Simulation summary

## SrY2S3 in P-3m1, P3m1 order with 17% unlike pairs
r²SCAN-L results
remark: doubtful: it includes the strain energy of another functional's geometry
formation energy: -2.23 eV per atom

## IrNiCu$_{9}$Al in No. 156
hybrid DFT (HSE06) results
remark: doubtful: it includes the strain energy of another functional's geometry
formation energy: 0.04 eV per atom

## AgGaSTe in No. 160
TM results
remark: doubtful: it includes the strain energy of another functional's geometry
formation energy: -0.12 eV per atom

## PbCdSnS$_{3}$ in No. 156
PET-OMAD-S (machine-learned potential) results
formation energy: -0.52 eV per atom